{"compound": "gas-phase dissociative electron attachment e⁻ + Ti(NH2)2(NMe2)2 → Ti(NH2)2(NMe2)⁻ + NMe2", "method": "r²SCAN-D4//ωB97X-D3(BJ)", "remark": "not checked against measurements; a ground state's spin is unsure", "thermochemical reaction threshold ΔE(0 K) [eV]": 3.31}
{"compound": "gas-phase dissociative ionization e⁻ + Ti(NH2)2(NMe2) → Ti(NH2)(NMe2) + NH2⁺ + 2 e⁻", "method": "r²SCAN-D4//ωB97X-D3(BJ)", "remark": "not checked against measurements; a structure keeps a stray imaginary mode", "thermochemical reaction threshold ΔE(0 K) [eV]": 15.07}
{"compound": "ionizing collision of an electron with a free NbCl5(NH3) molecule producing NbCl4(NH3) + Cl⁺ + 2e", "method": "ωB97M-V//ωB97X-D3(BJ)", "remark": "not checked against measurements", "thermochemical reaction threshold ΔE(0 K) [eV]": 15.79}
{"compound": "gas-phase ion-pair formation e⁻ + HiPr-amd → (CH3)2CHNHC(CH3)NC(CH3)2⁺ + H⁻ + e⁻", "system": "parent molecule: N,N'-diisopropylacetamidine", "method": "PBE0-D3(BJ)//ωB97X-D3(BJ)", "remark": "not checked against measurements", "thermochemical reaction threshold ΔE(0 K) [eV]": 7.73}
{"compound": "gas-phase ion-pair formation e⁻ + TiCl3(OPh) → TiCl3⁻ + OPh⁺ + e⁻", "method": "r²SCAN-D4//ωB97X-D3(BJ)", "remark": "not checked against measurements", "thermochemical reaction threshold ΔE(0 K) [eV]": 10.36}
{"compound": "gas-phase dissociative electron attachment e⁻ + BCl(NMe2)2 → B(NMe2)2⁻ + Cl", "method": "B2GP-PLYP-D3(BJ)//ωB97X-D3(BJ)", "remark": "not checked against measurements", "thermochemical reaction threshold ΔE(0 K) [eV]": 5.33}
{"compound": "gas-phase electron-impact dissociative ionization e + CuCl(OH) → Cu(OH)⁺ + Cl + 2e", "method": "B2GP-PLYP-D3(BJ)//ωB97X-D3(BJ)", "remark": "not checked against measurements", "thermochemical reaction threshold ΔE(0 K) [eV]": 11.79}
{"compound": "OH⁻ formation via the gas-phase ion-pair process Re(OH) + e → OH⁻ + Re⁺ + e", "method": "ωB97M-V//ωB97X-D3(BJ)", "remark": "not checked against measurements; unsure, as CCSD(T) disagrees; includes a large, rough spin-orbit shift", "thermochemical reaction threshold ΔE(0 K) [eV]": 9.80}